Calculated properties

## phosphorus substituting for a threefold-coordinated silicon atom bonded to three nitrogen atoms close to the interface of SiO2 on Si3N4, depth in a-Si3N4 = 6.8 Å, relative to interface 1
r²SCAN results
remark: one site in one model; a metastable level in HSE06; the same calculation in HSE06 missed its lab check
Fermi level above the amorphous Si3N4 VBM at which charge states +2 and +1 have equal formation energy: 1.31 eV
Fermi level above the amorphous Si3N4 VBM at which charge states -1 and -2 have equal formation energy: 2.41 eV